DFT results

PET-OMat-S (machine-learned potential) gives ZrSnS₄ in P2/m, no. 10 (remark: doubtful: it includes the strain energy of another functional's geometry) a formation energy of -0.89 eV per atom. PET-OMat-S (machine-learned potential) gives CdZnSSe in P3m1 a formation energy of -0.64 eV per atom. WC predicts that ordered BaGe₀.₅Si₀.₅ in Amm2, no. 38 (remark: doubtful: it includes the strain energy of another functional's geometry) has a formation energy of -0.57 eV per atom. PBE+D3(BJ) gives a sheet of Sn₂GeTe₅Se (remark: doubtful: it includes the strain energy of another functional's geometry) a formation energy of 0.05 eV per atom. PET-MAD-S 1.6 (machine-learned potential) predicts that TaNbN2 in Pmm2 has a formation energy of -1.37 eV per atom. PBE+D3(BJ) predicts that SbGaSe2Te in Cm has a formation energy of -0.28 eV per atom. GGA-PBEsol predicts that RuNiGe4 in R-3m has a formation energy of -0.17 eV per atom. PBE+D3(BJ) gives a sheet of bismuth triiodide (BiI₃) in P3̄1m, no. 162 (thickness 1 layer) a formation energy of -0.72 eV per atom.